r2SCAN+U predicts that Ca8YCr7F40 [P-1] (remark: the magnetic order is undecided) has a magnetization M of 0.05 Bohr magnetons per atom.
r2SCAN gives ScReAl [Cmcm] a magnetization M of 0.00 Bohr magnetons per atom.